DFT results

Calculations on the (100) surface of MnCoAl2 in P4/mmm (ending in 2 Al over MnCo) with r²SCAN yield an electron work function of 3.37 eV.
With r²SCAN with HSE06 band edges, we obtain for Pm_Cu in orthorhombic magnesium copper phosphide MgCuP in Pnma (remark: further charges may be stable) a number of unpaired non-4f electrons (q = +2) of 0.00, a number of unpaired non-4f electrons (q = +1) of 1 and a number of unpaired non-4f electrons (q = 0) of 0.00.
With r²SCAN, we obtain for a random solid solution of SnxHf1−xO2 (x = 0.929) in P42/mnm an alloy formation energy relative to the end members of 4.4 meV/atom, a regular-solution interaction parameter of 0.197 eV per shared site, a crystallographic density D_x of 7.07 g/cc and a deviation from Vegard's law, (V − V_Vegard)/V_Vegard of 0.1 %.
Calculations on a random solid solution of Co2MnGa0.5Sb0.5 in Fm-3m with r²SCAN yield a cell volume per atom of 12.3 Å³ per atom.
With r²SCAN, we obtain for neutral V_Ca in rhombohedral Ba2CaB6O12 in R-3 (in the calcium-rich limit) an energy of formation of 11.90 eV.
With HSE06, we obtain for the (001) face of orthorhombic CrOBr in Pmmn (outermost layer Br, subsurface Cr, from the bulk band edges) a VBM depth below vacuum of 6.94 eV.
Calculations on the (100) face of orthorhombic barium manganese sulfide Ba2MnS3 in Pnma (outermost layer Ba, subsurface S (out of MnS), Ba, S, Mn (out of MnS) and S, from the bulk band edges) with r²SCAN+rVV10 yield an EA of 0.61 eV.
Calculations on Hf2TaSe6 in C2/m with r²SCAN+rVV10 yield a layer exfoliation energy of 18.8 meV Å⁻², an exfoliation energy of 72 meV/atom, an E_exf (lower-energy stacking) of 20.8 meV Å⁻², a single-layer electronic density of states at the Fermi energy of 0.30 per eV per atom and a monolayer WF of 5.01 eV.
Calculations on the (110) surface of U2Co2Al in P4/mbm (ending in half a plane of Co over U) with r²SCAN yield an electron work function of 3.24 eV.
Calculations on a neutral Rh vacancy in NbRh in P4/mmm (Rh-rich) with r²SCAN yield an energy of formation of 3.09 eV.
Calculations on the B_Be–V_O center in wurtzite BeO with HSE06 (remark: B_Be–v_O can rearrange into a lower defect) yield a (3+/+) thermodynamic transition level above the valence band edge of 3.38 eV, a (3+/+) thermodynamic transition level below the conduction band edge of 6.20 eV, a (+/-) thermodynamic transition level above the valence band edge of 6.77 eV and a (+/-) thermodynamic transition level below the conduction band edge of 2.81 eV.
Calculations on the (210) face of orthorhombic lanthanum hafnium oxide La2HfO5 in Pnma (outermost layer 3 O, subsurface 2 O) with r²SCAN yield a surface energy σ of 0.85 J m-2.
Calculations on Bi_Ca in triclinic calcium bismuth vanadium oxide CaBi6V4O20 in P-1 with r²SCAN with HSE06 band edges (remark: further charges may be stable) yield a (+/0) thermodynamic transition level above the valence band edge of 3.02 eV and a (+/0) thermodynamic transition level below the conduction band edge of 0.96 eV.
Calculations on the (001) face of monoclinic K2NiZr2F12·6H2O in P21/c (outermost layer H, subsurface 2 F, from the bulk band edges) with r²SCAN+U yield a VBM depth below vacuum of 7.71 eV.
Calculations on the (001) surface of Sr3Cd8Ge4 in I4/mmm (ending in half a plane of Cd over Sr and, on the other side, ending in half a plane of Cd over 2 Cd) with r²SCAN yield a mean E_surf of 0.90 J m-2 and a directionally averaged mean tensile surface stress f of 1.0 N/m.
With r²SCAN with HSE06 band edges, we obtain for W_Tc in scheelite-type KTcO4 in I41/a (remark: further charges may be stable) a zero-phonon energy for electron capture at a centre of charge 0 of 2.08 eV, a relaxation energy for electron capture in charge state 0 of 0.79 eV, an average phonon energy for electron capture in charge state 0 of 57 meV, a lower bound on the Huang–Rhys factor S for electron capture in charge state 0 of 13.9, a classical electron capture barrier for charge state 0 of 0.53 eV and an emission maximum assuming radiative electron capture by a center of charge 0 of 1.29 eV.
Calculations on the (11-20) surface of K2Sn(NH2)6 in R-3 (ending in H over H, H, N, H, H, 2 N and H) with r²SCAN yield a surface relaxation Δz of the outer H atoms (relative to the slab center, outward positive) of -0.15 Å.
Calculations on Al_Be in tetragonal zinc beryllium sulfide Zn3BeS4 in I-42m (optimal growth conditions for forming the defect) with r²SCAN with HSE06 band edges (remark: further charges may be stable) yield a defect formation energy at the valence band maximum (q = +1) of -2.10 eV and a defect formation energy at the valence band maximum (q = -1) of 5.25 eV.
With r²SCAN, we obtain for the (20-1) face of monoclinic Cu2CdSnSeS3 in Cm (outermost layer Cu2SeS, subsurface CdSnS2, from the bulk band edges) a VBM depth below vacuum of 5.65 eV.
Calculations on N_O in rhombohedral ordered Mg0.5Cd0.5O in R-3m with r²SCAN with HSE06 band edges yield an emission linewidth at 300 K for hole capture by the -1 charge state of 0.49 eV.
With r²SCAN, we obtain for the (101) face of stannite Cu2FeSnS4 (outermost layer a half-occupied layer of Sn, subsurface S) an E_CBM − E_SS (lowest unoccupied surface state) of 0.19 eV and a half the trace of the surface stress tensor (tensile positive) of 0.5 N/m.
With r²SCAN+rVV10 with HSE06 band edges, we obtain for interstitial O in K3OI in Pm-3m (remark: further charges may be stable) an unpaired electron count at charge 0 of 0.00, an unpaired electron count at charge -1 of 1 and an unpaired electron count at charge -2 of 0.00.
Calculations on the (041) face of orthorhombic neptunium iodide NpI3 in Cmcm (outermost layer I, subsurface I, I, Np and I, from the bulk band edges) with r²SCAN+rVV10 yield an EA of 4.17 eV.
Calculations on the (001) face of monoclinic strontium gallium arsenide SrGa2As2 in P2/m (outermost layer Ga, subsurface As and Sr and, on the other side, outermost layer Ga, subsurface As) with r²SCAN yield a mean E_surf of 0.53 J m-2 and a directionally averaged mean tensile surface stress f of 0.2 N/m.